Relaxed structures from a DFT study of the etch step (*N)2(*NH)Ti(NH2) + HF(g) → (*N)2(*NH)TiF + NH3(g) (HF replacing NH2; Ti in place of the reacting Si atom) on β-Si3N4(0001) with 6.0 NH2 and 6.0 NH per nm²

They can include metastable forms, forms that only their symmetry keeps from distorting, and reference structures, such as a clean host or a free molecule. Many lattices were held, and may come from another functional. Learned potentials proposed many of the starting structures, and made any amorphous part.

A slab (1 F, 46 H, 69 N, 44 Si and 1 Ti atoms), relaxed in r2SCAN+rVV10 with the first 60 atoms held:
161
Lattice="13.1581 0 0 -6.5791 11.3953 0 0 0 25" pbc="T T F"
H 10.907 0.976 6
H 6.859 1.361 6
H 1.971 1.461 6
H 4.328 4.775 6
H 0.28 5.159 6
H 8.55 5.26 6
H -2.251 8.573 6
H 6.859 8.958 6
H 1.971 9.058 6
H 4.546 1.866 6.36
H -0.657 2.727 6.36
H 9.269 3.005 6.359
H -2.033 5.664 6.36
H 5.922 6.525 6.36
H 2.689 6.803 6.359
H 4.546 9.463 6.36
H -0.657 10.323 6.36
H -3.89 10.602 6.359
N 8.772 0 7.197
Si 10.487 0.212 7.197
Si 7.731 1.379 7.197
Si 1.52 2.207 7.197
N -0.203 2.392 7.197
N 4.609 2.426 7.197
N 8.752 2.779 7.197
N 2.193 3.798 7.197
Si 3.908 4.011 7.197
Si 1.152 5.177 7.197
Si 8.099 6.006 7.197
N -1.97 6.225 7.197
N 6.376 6.191 7.197
N 2.173 6.577 7.197
N -4.386 7.597 7.197
Si -2.672 7.809 7.197
Si 7.731 8.975 7.197
Si 1.52 9.804 7.197
N -0.203 9.989 7.197
N 4.609 10.023 7.197
N -4.406 10.375 7.197
N 4.386 0 8.649
N 10.985 1.02 8.649
N 1.97 1.372 8.649
N 6.783 1.406 8.649
Si 5.059 1.591 8.649
Si -1.152 2.42 8.649
Si 9.251 3.586 8.649
N -2.193 3.799 8.649
N 4.406 4.818 8.649
N 0.203 5.205 8.649
N 8.549 5.171 8.649
Si -1.52 5.389 8.649
Si 5.427 6.218 8.649
Si 2.672 7.384 8.649
N 4.386 7.597 8.649
N -2.173 8.617 8.649
N 1.97 8.969 8.649
N 6.782 9.003 8.649
Si 5.059 9.188 8.649
Si -1.152 10.017 8.649
Si -3.908 11.183 8.649
N 8.775 -0.001 10.125
Si 10.493 0.202 10.1
Si 7.743 1.386 10.097
Si 1.516 2.202 10.126
N -0.215 2.391 10.088
N 4.62 2.418 10.095
N 8.752 2.797 10.096
N 2.194 3.797 10.133
Si 3.907 4.007 10.106
Si 1.157 5.182 10.11
Si 8.08 6.005 10.1
N -1.953 6.215 10.099
N 6.356 6.192 10.097
N 2.173 6.592 10.093
N 8.772 7.59 10.131
Si -2.665 7.795 10.099
Si 7.74 8.98 10.098
Si 1.511 9.806 10.098
N -0.215 9.985 10.092
N 4.618 10.013 10.092
N -4.378 10.361 10.087
N 1.974 1.352 11.543
Si 5.085 1.583 11.538
Si -1.168 2.418 11.531
Si -1.155 10.002 11.55
Si -3.908 11.195 11.536
N 10.975 1.012 11.552
N 6.806 1.392 11.555
Si 9.241 3.613 11.552
N 10.955 3.808 11.634
N 4.381 4.827 11.556
N 0.223 5.2 11.571
N 8.521 5.182 11.561
Si -1.493 5.387 11.562
Si 5.405 6.213 11.555
Si 2.662 7.398 11.551
N 4.381 7.606 11.65
N -2.172 8.606 11.554
N 1.961 8.981 11.552
N 6.795 9.027 11.552
Si 5.074 9.189 11.55
N -2.183 11.388 11.657
N -0.173 2.416 12.9
N 4.633 2.5 12.892
N 8.751 2.737 12.942
N 6.414 6.244 12.939
N -2.023 6.256 12.943
N 2.141 6.532 12.925
N -0.144 10.008 12.933
N 4.574 10.058 12.933
Si 10.494 0.235 13.024
Si 7.742 1.362 13.008
Si 3.914 4.034 13.04
Si 8.11 6.035 13.012
Si -2.684 7.83 13.012
Si 7.71 8.993 13.02
Si 1.553 9.803 13.017
N -4.439 10.389 12.967
Si 1.145 5.138 13.058
N 8.783 0 13.191
N 2.222 3.805 13.247
N -4.392 7.63 13.176
Ti 1.607 2.008 13.363
H 9.516 2.693 13.617
H -2.466 5.627 13.614
H 6.091 6.955 13.598
H 4.187 9.424 13.631
H -3.657 10.255 13.61
H -0.521 10.633 13.641
H -0.68 2.754 13.713
H 2.819 6.623 13.675
H 4.922 2.058 13.75
N 10.946 1.107 14.447
N 8.683 5.208 14.42
N -2.244 8.755 14.417
N 6.712 8.901 14.431
N 2.087 8.969 14.435
H 3.955 0.486 14.536
N 6.756 1.362 14.459
H 8.388 4.248 14.538
N 4.461 4.71 14.522
N 0.278 5.211 14.533
H 5.334 5.218 14.543
H -0.572 5.752 14.578
H 1.681 8.062 14.628
H -1.249 8.876 14.561
H 6.085 9.679 14.589
H 11.925 1.178 14.708
N 3.141 1.021 14.827
H 6.498 2.285 14.797
F 0.812 1.784 15.109
H 0.234 4.375 15.1
H 7.217 0.871 15.216
H 3.777 5.082 15.165
H 10.39 0.869 15.259
H 8.588 5.731 15.281
H -2.679 8.402 15.263
H 7.231 8.686 15.273
H 2.121 9.538 15.271
H 2.531 0.428 15.382
H 3.458 1.769 15.44

A slab (1 F, 46 H, 69 N, 44 Si and 1 Ti atoms), relaxed in r2SCAN+rVV10 with the first 60 atoms held:
161
Lattice="13.1581 0 0 -6.5791 11.3953 0 0 0 25" pbc="T T F"
H 10.907 0.976 6
H 6.859 1.361 6
H 1.971 1.461 6
H 4.328 4.775 6
H 0.28 5.159 6
H 8.55 5.26 6
H -2.251 8.573 6
H 6.859 8.958 6
H 1.971 9.058 6
H 4.546 1.866 6.36
H -0.657 2.727 6.36
H 9.269 3.005 6.359
H -2.033 5.664 6.36
H 5.922 6.525 6.36
H 2.689 6.803 6.359
H 4.546 9.463 6.36
H -0.657 10.323 6.36
H -3.89 10.602 6.359
N 8.772 0 7.197
Si 10.487 0.212 7.197
Si 7.731 1.379 7.197
Si 1.52 2.207 7.197
N -0.203 2.392 7.197
N 4.609 2.426 7.197
N 8.752 2.779 7.197
N 2.193 3.798 7.197
Si 3.908 4.011 7.197
Si 1.152 5.177 7.197
Si 8.099 6.006 7.197
N -1.97 6.225 7.197
N 6.376 6.191 7.197
N 2.173 6.577 7.197
N -4.386 7.597 7.197
Si -2.672 7.809 7.197
Si 7.731 8.975 7.197
Si 1.52 9.804 7.197
N -0.203 9.989 7.197
N 4.609 10.023 7.197
N -4.406 10.375 7.197
N 4.386 0 8.649
N 10.985 1.02 8.649
N 1.97 1.372 8.649
N 6.783 1.406 8.649
Si 5.059 1.591 8.649
Si -1.152 2.42 8.649
Si 9.251 3.586 8.649
N -2.193 3.799 8.649
N 4.406 4.818 8.649
N 0.203 5.205 8.649
N 8.549 5.171 8.649
Si -1.52 5.389 8.649
Si 5.427 6.218 8.649
Si 2.672 7.384 8.649
N 4.386 7.597 8.649
N -2.173 8.617 8.649
N 1.97 8.969 8.649
N 6.782 9.003 8.649
Si 5.059 9.188 8.649
Si -1.152 10.017 8.649
Si -3.908 11.183 8.649
N 8.77 0.009 10.134
Si 10.493 0.202 10.102
Si 7.732 1.399 10.108
Si 1.512 2.213 10.099
N -0.215 2.401 10.092
N 4.617 2.409 10.105
N 8.754 2.802 10.097
N 2.197 3.803 10.136
Si 3.917 3.997 10.11
Si 1.16 5.19 10.107
Si 8.081 6.003 10.102
N -1.955 6.218 10.093
N 6.356 6.185 10.098
N 2.182 6.593 10.097
N 8.772 7.588 10.131
Si -2.667 7.798 10.099
Si 7.738 8.973 10.098
Si 1.512 9.81 10.099
N -0.212 9.985 10.089
N 4.615 10.01 10.094
N -4.375 10.348 10.077
N 1.97 1.327 11.485
Si -1.168 2.421 11.542
Si -1.147 9.998 11.55
Si -3.894 11.172 11.518
N 10.997 1.008 11.552
N 6.791 1.439 11.575
Si 5.062 1.575 11.568
Si 9.251 3.62 11.551
N -2.191 3.814 11.629
N 4.42 4.78 11.579
N 0.221 5.222 11.565
N 8.532 5.189 11.562
Si -1.497 5.397 11.556
Si 5.415 6.2 11.565
Si 2.668 7.406 11.557
N 4.388 7.595 11.646
N -2.168 8.606 11.552
N 1.961 8.982 11.553
N 6.802 9.032 11.557
Si 5.079 9.184 11.554
N -2.181 11.375 11.633
N -0.184 2.424 12.94
N 8.78 2.741 12.934
N 6.429 6.243 12.938
N -2.025 6.263 12.933
N 2.163 6.55 12.947
N -0.144 10.024 12.933
N 4.574 10.053 12.933
Si 10.495 0.231 13.019
Si 7.753 1.382 13.019
N 4.462 2.39 12.956
Si 1.138 5.178 13.041
Si 8.123 6.044 13.016
Si -2.679 7.838 13.014
Si 7.719 9.008 13.031
Si 1.553 9.818 13.016
N -4.437 10.41 12.96
Si 3.901 4.013 13.053
N 8.789 0.011 13.173
Ti 1.61 2.041 13.221
N -4.384 7.642 13.18
N 2.202 3.848 13.252
H 9.542 2.693 13.611
H -2.437 5.63 13.619
H 2.925 6.499 13.625
H 6.083 6.921 13.619
H 4.175 9.424 13.631
H -0.485 10.71 13.608
H -0.53 3.072 13.655
H -3.698 10.378 13.661
H 4.402 1.788 13.79
N 10.937 1.118 14.435
N 4.411 4.885 14.448
N 0.123 5.105 14.434
N 8.69 5.21 14.421
N -2.204 8.73 14.429
N 6.725 8.92 14.44
N 2.106 8.993 14.429
N 6.809 1.327 14.453
H 8.395 4.248 14.53
H -1.203 8.854 14.53
H 11.921 1.267 14.618
H 5.39 5.109 14.555
H -0.547 5.843 14.593
H 1.798 8.04 14.569
H 6.094 9.697 14.59
H 6.142 2.055 14.664
F 1.547 1.395 14.942
H -2.295 10.935 15.194
H 10.463 0.809 15.274
H 7.319 1.047 15.28
H 3.985 4.59 15.316
H 0.585 4.815 15.285
H 8.59 5.727 15.285
H -2.602 8.344 15.277
H 7.252 8.726 15.283
H 2.056 9.533 15.283
N 4.102 0.508 15.455
H 3.119 0.585 15.703
H 4.658 0.699 16.282

A slab (1 F, 46 H, 69 N, 44 Si and 1 Ti atoms), relaxed in r2SCAN+rVV10 with the first 60 atoms held:
161
Lattice="13.1581 0 0 -6.5791 11.3953 0 0 0 25" pbc="T T F"
H 10.907 0.976 6
H 6.859 1.361 6
H 1.971 1.461 6
H 4.328 4.775 6
H 0.28 5.159 6
H 8.55 5.26 6
H -2.251 8.573 6
H 6.859 8.958 6
H 1.971 9.058 6
H 4.546 1.866 6.36
H -0.657 2.727 6.36
H 9.269 3.005 6.359
H -2.033 5.664 6.36
H 5.922 6.525 6.36
H 2.689 6.803 6.359
H 4.546 9.463 6.36
H -0.657 10.323 6.36
H -3.89 10.602 6.359
N 8.772 0 7.197
Si 10.487 0.212 7.197
Si 7.731 1.379 7.197
Si 1.52 2.207 7.197
N -0.203 2.392 7.197
N 4.609 2.426 7.197
N 8.752 2.779 7.197
N 2.193 3.798 7.197
Si 3.908 4.011 7.197
Si 1.152 5.177 7.197
Si 8.099 6.006 7.197
N -1.97 6.225 7.197
N 6.376 6.191 7.197
N 2.173 6.577 7.197
N -4.386 7.597 7.197
Si -2.672 7.809 7.197
Si 7.731 8.975 7.197
Si 1.52 9.804 7.197
N -0.203 9.989 7.197
N 4.609 10.023 7.197
N -4.406 10.375 7.197
N 4.386 0 8.649
N 10.985 1.02 8.649
N 1.97 1.372 8.649
N 6.783 1.406 8.649
Si 5.059 1.591 8.649
Si -1.152 2.42 8.649
Si 9.251 3.586 8.649
N -2.193 3.799 8.649
N 4.406 4.818 8.649
N 0.203 5.205 8.649
N 8.549 5.171 8.649
Si -1.52 5.389 8.649
Si 5.427 6.218 8.649
Si 2.672 7.384 8.649
N 4.386 7.597 8.649
N -2.173 8.617 8.649
N 1.97 8.969 8.649
N 6.782 9.003 8.649
Si 5.059 9.188 8.649
Si -1.152 10.017 8.649
Si -3.908 11.183 8.649
N 8.768 0.016 10.138
Si 10.492 0.209 10.106
Si 7.725 1.406 10.119
Si 1.509 2.22 10.083
N -0.216 2.401 10.099
N 4.608 2.408 10.102
N 8.757 2.803 10.104
N 2.196 3.808 10.135
Si 3.917 4.001 10.106
Si 1.159 5.196 10.108
Si 8.086 5.999 10.103
N -1.96 6.209 10.097
N 6.362 6.191 10.092
N 2.182 6.597 10.1
N 8.771 7.585 10.132
Si -2.667 7.793 10.099
Si 7.736 8.969 10.097
Si 1.516 9.814 10.098
N -0.208 9.981 10.086
N 4.616 10.016 10.092
N -4.373 10.339 10.071
N 1.993 1.316 11.442
Si -1.14 9.983 11.546
Si -3.881 11.156 11.504
N 11.002 1.008 11.56
N 6.773 1.448 11.583
Si 5.044 1.565 11.564
Si -1.142 2.406 11.575
Si 9.251 3.608 11.57
N 4.421 4.802 11.563
N 0.218 5.228 11.567
N 8.542 5.188 11.564
Si -1.505 5.389 11.564
Si 5.419 6.217 11.553
Si 2.673 7.417 11.556
N 4.393 7.608 11.642
N -2.166 8.596 11.551
N 1.965 8.988 11.551
N 6.805 9.051 11.561
Si 5.08 9.199 11.558
N -2.174 11.358 11.618
N -2.181 3.797 11.667
N 4.347 2.367 12.918
N -2.025 6.258 12.943
N 6.434 6.264 12.923
N 2.17 6.567 12.95
N -0.147 10.002 12.933
N 4.565 10.062 12.94
Si 10.471 0.238 13.021
N -0.106 2.376 12.962
N 8.74 2.743 12.951
Si 3.915 4.04 13.038
Si 1.137 5.205 13.037
Si 8.125 6.049 13.014
Si -2.673 7.837 13.021
Si 7.727 9.017 13.031
Si 1.549 9.817 13.016
N -4.416 10.425 12.971
Si 7.71 1.381 13.052
N 8.77 0.015 13.169
Ti 1.749 2.058 13.153
N 2.207 3.878 13.221
N -4.382 7.649 13.175
H 9.489 2.706 13.643
H -0.407 3.095 13.633
H -2.451 5.627 13.625
H 2.917 6.522 13.644
H 6.086 6.936 13.608
H 4.147 9.427 13.621
H -3.619 10.302 13.604
H -0.492 10.694 13.601
H 4.534 1.979 13.851
N 10.907 1.143 14.424
N 0.135 5.108 14.44
H 5.451 5.1 14.423
N 8.676 5.221 14.426
N -2.243 8.759 14.416
N 6.734 8.94 14.436
N 2.118 9.004 14.43
N 6.764 1.257 14.47
N 4.476 4.825 14.454
H 11.882 1.349 14.584
H 8.348 4.272 14.556
H -0.561 5.831 14.566
H 1.799 8.061 14.599
H -1.265 8.972 14.559
H 6.046 9.664 14.583
H 6.024 1.841 14.855
N 2.052 1.357 15.129
H 1.924 0.352 15.205
H 7.186 0.723 15.215
H 4.329 4.201 15.249
H 10.425 0.892 15.276
H 0.657 4.949 15.293
H 8.592 5.752 15.283
H -2.684 8.453 15.274
H 7.2 8.673 15.292
H 2.1 9.559 15.276
H 3.097 1.643 15.433
F 4.353 2.119 15.657
H 1.426 1.794 15.8

A slab (1 F, 46 H, 69 N, 44 Si and 1 Ti atoms), relaxed in r2SCAN+rVV10 with the first 60 atoms held:
161
Lattice="13.1581 0 0 -6.5791 11.3953 0 0 0 25" pbc="T T F"
H 10.907 0.976 6
H 6.859 1.361 6
H 1.971 1.461 6
H 4.328 4.775 6
H 0.28 5.159 6
H 8.55 5.26 6
H -2.251 8.573 6
H 6.859 8.958 6
H 1.971 9.058 6
H 4.546 1.866 6.36
H -0.657 2.727 6.36
H 9.269 3.005 6.359
H -2.033 5.664 6.36
H 5.922 6.525 6.36
H 2.689 6.803 6.359
H 4.546 9.463 6.36
H -0.657 10.323 6.36
H -3.89 10.602 6.359
N 8.772 0 7.197
Si 10.487 0.212 7.197
Si 7.731 1.379 7.197
Si 1.52 2.207 7.197
N -0.203 2.392 7.197
N 4.609 2.426 7.197
N 8.752 2.779 7.197
N 2.193 3.798 7.197
Si 3.908 4.011 7.197
Si 1.152 5.177 7.197
Si 8.099 6.006 7.197
N -1.97 6.225 7.197
N 6.376 6.191 7.197
N 2.173 6.577 7.197
N -4.386 7.597 7.197
Si -2.672 7.809 7.197
Si 7.731 8.975 7.197
Si 1.52 9.804 7.197
N -0.203 9.989 7.197
N 4.609 10.023 7.197
N -4.406 10.375 7.197
N 4.386 0 8.649
N 10.985 1.02 8.649
N 1.97 1.372 8.649
N 6.783 1.406 8.649
Si 5.059 1.591 8.649
Si -1.152 2.42 8.649
Si 9.251 3.586 8.649
N -2.193 3.799 8.649
N 4.406 4.818 8.649
N 0.203 5.205 8.649
N 8.549 5.171 8.649
Si -1.52 5.389 8.649
Si 5.427 6.218 8.649
Si 2.672 7.384 8.649
N 4.386 7.597 8.649
N -2.173 8.617 8.649
N 1.97 8.969 8.649
N 6.782 9.003 8.649
Si 5.059 9.188 8.649
Si -1.152 10.017 8.649
Si -3.908 11.183 8.649
N 8.77 0.014 10.139
Si 10.495 0.208 10.107
Si 7.731 1.403 10.11
Si 1.512 2.217 10.09
N -0.216 2.393 10.103
N 4.609 2.41 10.099
N 8.758 2.802 10.103
N 2.196 3.807 10.12
Si 3.913 4.003 10.103
Si 1.159 5.193 10.106
Si 8.085 5.999 10.104
N -1.964 6.208 10.096
N 6.361 6.191 10.095
N 2.181 6.597 10.099
N 8.77 7.585 10.132
Si -2.669 7.792 10.098
Si 7.735 8.968 10.098
Si 1.515 9.813 10.099
N -0.209 9.982 10.088
N 4.615 10.014 10.094
N -4.376 10.341 10.072
N 2.009 1.325 11.452
Si 5.045 1.564 11.549
Si -1.148 9.982 11.545
Si -3.889 11.159 11.509
N 10.993 1.007 11.566
N 6.776 1.439 11.572
Si -1.139 2.403 11.583
Si 9.258 3.612 11.564
N 4.427 4.797 11.56
N 0.216 5.226 11.558
N 8.541 5.185 11.564
Si -1.5 5.39 11.563
Si 5.42 6.211 11.56
Si 2.667 7.413 11.559
N 4.389 7.602 11.648
N -2.171 8.596 11.552
N 1.962 8.99 11.554
N 6.799 9.036 11.558
Si 5.075 9.192 11.558
N -2.177 11.36 11.624
N -2.178 3.797 11.665
N 4.4 2.381 12.929
N 8.75 2.742 12.948
N 6.429 6.231 12.938
N -2.008 6.264 12.943
N -0.152 10.002 12.933
N 4.555 10.056 12.939
Si 10.47 0.233 13.027
Si 7.725 1.379 13.02
N -0.123 2.361 12.981
Si 3.907 4.042 13.033
Si 1.132 5.196 13.032
Si 8.125 6.039 13.019
N 2.147 6.576 12.951
Si -2.676 7.832 13.021
Si 7.72 9.005 13.028
Si 1.543 9.808 13.024
N -4.434 10.409 12.957
N 2.211 3.873 13.138
N 8.759 0.01 13.186
Ti 1.736 2.063 13.177
N -4.385 7.64 13.175
H 9.515 2.674 13.622
H -0.4 3.103 13.64
H -2.397 5.633 13.645
H 2.895 6.526 13.643
H 6.079 6.897 13.627
H 4.152 9.418 13.626
H -3.678 10.352 13.642
H -0.556 10.604 13.646
H 4.761 1.955 13.778
N 10.889 1.141 14.431
N 6.719 1.397 14.447
N 8.696 5.22 14.428
N -2.238 8.742 14.43
N 6.722 8.92 14.432
N 2.1 9 14.442
N 4.38 4.832 14.468
N 0.178 5.041 14.452
H 11.856 1.398 14.574
H 8.423 4.256 14.555
H 5.333 5.106 14.649
H 1.794 8.053 14.612
H -1.248 8.853 14.605
H 6.057 9.667 14.575
H -0.485 5.763 14.689
H 6.44 2.317 14.773
N 2.133 1.498 15.111
H 7.134 0.9 15.227
H 10.44 0.858 15.291
H 3.02 1.024 15.265
H 3.84 4.583 15.294
H 0.714 4.719 15.257
H 8.628 5.744 15.29
H -2.712 8.425 15.268
H 7.218 8.701 15.287
H 2.103 9.554 15.287
H 1.427 0.883 15.511
H 2.177 2.705 15.814
F 2.226 3.658 16.3

A slab (1 F, 46 H, 69 N, 44 Si and 1 Ti atoms), relaxed in r2SCAN+rVV10 with the first 60 atoms held:
161
Lattice="13.1581 0 0 -6.5791 11.3953 0 0 0 25" pbc="T T F"
H 10.907 0.976 6
H 6.859 1.361 6
H 1.971 1.461 6
H 4.328 4.775 6
H 0.28 5.159 6
H 8.55 5.26 6
H -2.251 8.573 6
H 6.859 8.958 6
H 1.971 9.058 6
H 4.546 1.866 6.36
H -0.657 2.727 6.36
H 9.269 3.005 6.359
H -2.033 5.664 6.36
H 5.922 6.525 6.36
H 2.689 6.803 6.359
H 4.546 9.463 6.36
H -0.657 10.323 6.36
H -3.89 10.602 6.359
N 8.772 0 7.197
Si 10.487 0.212 7.197
Si 7.731 1.379 7.197
Si 1.52 2.207 7.197
N -0.203 2.392 7.197
N 4.609 2.426 7.197
N 8.752 2.779 7.197
N 2.193 3.798 7.197
Si 3.908 4.011 7.197
Si 1.152 5.177 7.197
Si 8.099 6.006 7.197
N -1.97 6.225 7.197
N 6.376 6.191 7.197
N 2.173 6.577 7.197
N -4.386 7.597 7.197
Si -2.672 7.809 7.197
Si 7.731 8.975 7.197
Si 1.52 9.804 7.197
N -0.203 9.989 7.197
N 4.609 10.023 7.197
N -4.406 10.375 7.197
N 4.386 0 8.649
N 10.985 1.02 8.649
N 1.97 1.372 8.649
N 6.783 1.406 8.649
Si 5.059 1.591 8.649
Si -1.152 2.42 8.649
Si 9.251 3.586 8.649
N -2.193 3.799 8.649
N 4.406 4.818 8.649
N 0.203 5.205 8.649
N 8.549 5.171 8.649
Si -1.52 5.389 8.649
Si 5.427 6.218 8.649
Si 2.672 7.384 8.649
N 4.386 7.597 8.649
N -2.173 8.617 8.649
N 1.97 8.969 8.649
N 6.782 9.003 8.649
Si 5.059 9.188 8.649
Si -1.152 10.017 8.649
Si -3.908 11.183 8.649
N 8.767 0.016 10.135
Si 10.491 0.211 10.11
Si 7.73 1.405 10.11
Si 1.512 2.221 10.084
N -0.215 2.393 10.099
N 4.61 2.411 10.098
N 8.755 2.806 10.103
N 2.198 3.809 10.13
Si 3.916 4.004 10.107
Si 1.157 5.193 10.114
Si 8.082 5.998 10.104
N -1.956 6.207 10.099
N 6.357 6.19 10.098
N 2.181 6.597 10.099
N 8.77 7.584 10.132
Si -2.667 7.788 10.098
Si 7.735 8.968 10.097
Si 1.517 9.815 10.097
N -0.207 9.978 10.086
N 4.614 10.017 10.094
N -4.375 10.339 10.071
N 2.023 1.329 11.438
Si 5.045 1.559 11.545
Si -1.142 9.978 11.542
Si -3.879 11.16 11.5
N 10.982 1.012 11.566
N 6.775 1.443 11.572
Si -1.146 2.402 11.572
Si 9.256 3.614 11.565
N 4.427 4.79 11.574
N 0.226 5.214 11.574
N 8.534 5.187 11.567
Si -1.49 5.386 11.568
Si 5.414 6.214 11.563
Si 2.666 7.417 11.554
N -2.172 8.597 11.55
N 1.968 8.997 11.552
N 6.801 9.048 11.56
Si 5.075 9.202 11.56
N -2.171 11.354 11.615
N -2.179 3.797 11.665
N 4.389 7.608 11.651
N -0.102 2.317 12.931
N 4.378 2.358 12.924
N 8.746 2.749 12.949
N -2.026 6.261 12.936
N 6.428 6.262 12.941
N 2.14 6.571 12.934
N -0.148 10.002 12.931
N 4.567 10.071 12.942
Si 10.483 0.251 13.05
Si 7.728 1.381 13.02
Si 3.905 4.021 13.047
Si 8.126 6.051 13.017
Si -2.677 7.833 13.018
Si 7.726 9.024 13.028
Si 1.549 9.815 13.02
N -4.419 10.43 12.965
Si 1.127 5.195 13.079
N 8.763 0.014 13.181
Ti 1.734 2.041 13.161
N 2.21 3.863 13.22
N -4.387 7.654 13.176
H 9.519 2.671 13.615
H -2.419 5.631 13.637
H 6.109 6.985 13.589
H 4.185 9.434 13.642
H -3.634 10.326 13.613
H -0.55 10.61 13.64
H 2.808 6.666 13.692
H 4.76 1.944 13.772
H -0.456 2.751 13.793
N 6.716 1.404 14.442
N 8.693 5.231 14.423
N -2.236 8.744 14.425
N 6.734 8.95 14.438
N 2.09 8.997 14.444
N 10.846 1.13 14.471
H 8.434 4.261 14.542
N 4.527 4.677 14.498
N 0.267 5.237 14.542
H 5.382 5.216 14.479
H -0.528 5.854 14.617
H -1.244 8.867 14.584
H 6.079 9.703 14.598
H 1.68 8.1 14.668
H 11.725 1.495 14.835
H 6.434 2.325 14.765
N 1.855 1.358 15.15
H 0.134 4.382 15.088
H 1.734 0.354 15.244
H 7.121 0.903 15.224
H 10.183 1.014 15.224
H 3.883 4.966 15.218
H 8.625 5.746 15.29
H -2.685 8.403 15.267
H 7.225 8.697 15.286
H 2.158 9.583 15.265
H 0.932 1.897 15.536
H 2.657 1.633 15.708
F -0.191 2.611 15.733

A slab (1 F, 46 H, 69 N, 44 Si and 1 Ti atoms), relaxed in r2SCAN+rVV10 with the first 60 atoms held:
161
Lattice="13.1581 0 0 -6.5791 11.3953 0 0 0 25" pbc="T T F"
H 10.907 0.976 6
H 6.859 1.361 6
H 1.971 1.461 6
H 4.328 4.775 6
H 0.28 5.159 6
H 8.55 5.26 6
H -2.251 8.573 6
H 6.859 8.958 6
H 1.971 9.058 6
H 4.546 1.866 6.36
H -0.657 2.727 6.36
H 9.269 3.005 6.359
H -2.033 5.664 6.36
H 5.922 6.525 6.36
H 2.689 6.803 6.359
H 4.546 9.463 6.36
H -0.657 10.323 6.36
H -3.89 10.602 6.359
N 8.772 0 7.197
Si 10.487 0.212 7.197
Si 7.731 1.379 7.197
Si 1.52 2.207 7.197
N -0.203 2.392 7.197
N 4.609 2.426 7.197
N 8.752 2.779 7.197
N 2.193 3.798 7.197
Si 3.908 4.011 7.197
Si 1.152 5.177 7.197
Si 8.099 6.006 7.197
N -1.97 6.225 7.197
N 6.376 6.191 7.197
N 2.173 6.577 7.197
N -4.386 7.597 7.197
Si -2.672 7.809 7.197
Si 7.731 8.975 7.197
Si 1.52 9.804 7.197
N -0.203 9.989 7.197
N 4.609 10.023 7.197
N -4.406 10.375 7.197
N 4.386 0 8.649
N 10.985 1.02 8.649
N 1.97 1.372 8.649
N 6.783 1.406 8.649
Si 5.059 1.591 8.649
Si -1.152 2.42 8.649
Si 9.251 3.586 8.649
N -2.193 3.799 8.649
N 4.406 4.818 8.649
N 0.203 5.205 8.649
N 8.549 5.171 8.649
Si -1.52 5.389 8.649
Si 5.427 6.218 8.649
Si 2.672 7.384 8.649
N 4.386 7.597 8.649
N -2.173 8.617 8.649
N 1.97 8.969 8.649
N 6.782 9.003 8.649
Si 5.059 9.188 8.649
Si -1.152 10.017 8.649
Si -3.908 11.183 8.649
N 8.77 0.015 10.132
Si 10.493 0.206 10.105
Si 7.729 1.405 10.116
Si 1.509 2.227 10.076
N -0.215 2.399 10.099
N 4.607 2.412 10.096
N 8.759 2.803 10.105
N 2.199 3.812 10.138
Si 3.92 4.002 10.106
Si 1.16 5.199 10.108
Si 8.086 5.999 10.104
N -1.956 6.209 10.097
N 6.358 6.188 10.097
N 2.182 6.6 10.103
N 8.768 7.585 10.124
Si -2.669 7.795 10.105
Si 7.732 8.966 10.099
Si 1.514 9.814 10.099
N -0.208 9.979 10.088
N 4.615 10.012 10.096
N -4.382 10.34 10.068
N 1.999 1.325 11.433
Si 5.05 1.557 11.544
Si -1.15 9.981 11.543
Si -3.877 11.157 11.491
N 11.002 1.002 11.562
N 6.774 1.45 11.573
Si -1.141 2.398 11.576
Si 9.252 3.611 11.572
N 4.43 4.785 11.577
N 0.223 5.214 11.57
N 8.547 5.191 11.563
Si -1.502 5.382 11.56
Si 5.422 6.213 11.564
Si 2.667 7.425 11.56
N -2.176 8.595 11.559
N 1.956 8.996 11.56
N 6.807 9.055 11.567
Si 5.08 9.2 11.565
N -2.178 11.361 11.578
N -2.177 3.79 11.667
N 4.391 7.605 11.653
N 4.332 2.342 12.917
N -2.012 6.245 12.938
N 6.443 6.253 12.934
N -0.164 10.033 12.929
N 4.557 10.062 12.947
Si 10.458 0.238 13.023
N -0.095 2.359 12.963
N 8.738 2.756 12.957
Si 3.914 4.019 13.043
Si 1.136 5.198 13.043
Si 8.144 6.063 13.015
N 2.163 6.564 12.95
Si 7.744 9.028 13.033
Si 1.523 9.832 13.024
N -4.419 10.447 12.964
Si 7.708 1.394 13.054
Ti 1.76 2.036 13.139
N -4.371 7.665 13.149
Si -2.652 7.823 13.054
N 8.755 0.021 13.151
N 2.214 3.872 13.262
H 9.497 2.701 13.637
H -0.392 3.079 13.635
H -2.435 5.617 13.622
H 2.911 6.539 13.642
H 6.107 6.942 13.608
H 4.134 9.429 13.628
H -0.673 10.424 13.72
H -3.668 10.513 13.659
H 4.579 1.824 13.762
N 10.876 1.148 14.424
N 4.496 4.819 14.441
N 0.127 5.099 14.441
N 8.712 5.26 14.427
N 6.757 8.949 14.442
N 2.077 9.018 14.444
N 6.827 1.536 14.517
H 5.463 5.111 14.485
N -2.096 8.467 14.541
H 11.84 1.366 14.625
H 8.443 4.307 14.62
H -0.592 5.799 14.565
H 1.749 8.074 14.6
H -1.085 8.417 14.62
H 6.04 9.646 14.585
H 6.473 2.466 14.705
H 6.124 0.855 14.804
H -2.353 9.41 14.832
F -2.245 11.379 14.83
H 3.075 0.689 15.067
N 2.103 1.179 15.076
H 1.419 0.445 15.251
H 10.331 0.966 15.256
H 4.124 4.535 15.336
H 0.626 4.923 15.303
H 8.812 5.822 15.261
H 7.227 8.686 15.297
H 2.004 9.576 15.285
H 2.068 1.826 15.858
